Compound; Symmetry; Method; Result
hexagonal ScCoAs; P-62m, no. 189; r2SCAN+SOC; "magnetic anisotropy constant -0.23 MJ/m³; magnetic anisotropy energy -0.065 meV per magnetic atom"
monoclinic CrNbO4; P2/c, no. 13; r2SCAN+SOC; "magnetic anisotropy constant 0.0082 MJ/m³; magnetic anisotropy energy 0.0033 meV per magnetic atom"
trigonal Cr3SeBr7; P3m1, no. 156; r2SCAN+SOC; "magnetic anisotropy constant 0.0067 MJ/m³; magnetic anisotropy energy 0.0039 meV per magnetic atom"
hexagonal Ti2Fe3Sn; P6_3/mmc, no. 194; r2SCAN+SOC; "magnetic anisotropy constant -0.058 MJ/m³; magnetic anisotropy energy -0.011 meV per magnetic atom"
tetragonal MnIrZn2; P4/mmm, no. 123; r2SCAN+SOC; "magnetic anisotropy constant 0.15 MJ/m³; magnetic anisotropy energy 0.051 meV per magnetic atom"
orthorhombic YFe5Al7; Imm2, no. 44; r2SCAN+SOC; "magnetic anisotropy constant 0.43 MJ/m³; magnetic anisotropy energy 0.10 meV per magnetic atom; magnetic anisotropy field 1.7 T; magnetic hardness parameter 1.14; bound on the energy product 83 kJ/m³"
tetragonal Zr2MnB2; P4/mbm, no. 127; r2SCAN+SOC; "magnetic anisotropy constant 0.55 MJ/m³; magnetic anisotropy energy 0.23 meV per magnetic atom"
tetragonal CrMn2Ir; P4/mmm, no. 123; r2SCAN+SOC; "magnetic anisotropy constant 0.22 MJ/m³; magnetic anisotropy energy 0.026 meV per magnetic atom"
CaFeSn3; I4mm; r2SCAN+SOC; "magnetic anisotropy constant -0.20 MJ/m³; magnetic anisotropy energy -0.16 meV per magnetic atom"
hexagonal Nb2Co3Ge; P6_3/mmc, no. 194; r2SCAN+SOC; "magnetic anisotropy constant -2.41 MJ/m³; magnetic anisotropy energy -0.41 meV per magnetic atom"
orthorhombic Co2Ni3Ir; Cmmm, no. 65; r2SCAN+SOC; "magnetic anisotropy constant 2.79 MJ/m³; magnetic anisotropy energy 0.24 meV per magnetic atom; magnetic anisotropy field 5.8 T; magnetic hardness parameter 1.55; bound on the energy product 290 kJ/m³"
cubic Co3MnTe4; P-43m, no. 215; r2SCAN+SOC; "magnetic anisotropy constant 0.13 MJ/m³; magnetic anisotropy energy 0.042 meV per magnetic atom"